Computed values

Compound & Space group & Theory & Remark & Highest long-lived on-site d-electron moment in the paramagnetic (PM) phase [μ_B] & max. instantaneous d moment [μ_B] \\
\hline
ErNiAs & F-43m & PBEsol+DMFT & - & 0.000 & 0.958 \\
Mn$_{6}$GaSn & P4/mmm & PBEsol+DMFT & not the ground state & 2.692 & 3.078 \\